First-principles data

tetragonal B₂LiNaO₄ (I-4, No. 82), uniaxially strained by -3.6% along [110]
functional: PET-OMat-S (machine-learned potential)
energy relative to the unstrained cell: 6.144 meV/atom
uniaxial stress, positive in tension: -6.519 GPa

tetragonal Cd₃Mn (P4/mmm, No. 123), +1.5% shear, axes [100] and [001]
functional: MACE-MPA-0 (machine-learned potential)
remark: doubtful: it relaxed to a cell whose proportions differ from the given one's by over 8%
energy relative to the unstrained cell: 0.387 meV/atom
shear stress: 0.415 GPa

orthorhombic AuSbSn₈ (C222, No. 21), (001) plane strained biaxially by -2.4%
functional: PET-OMAD-S (machine-learned potential)
energy relative to the unstrained cell: 5.379 meV/atom
mean in-plane stress, positive in tension: -1.345 GPa

Cs2MnS2 (Ibam), +2% uniaxial strain along [001]
functional: PET-OMat-S+D3(BJ) (machine-learned potential)
energy relative to the unstrained cell: 1.589 meV/atom
uniaxial stress, positive in tension: 0.779 GPa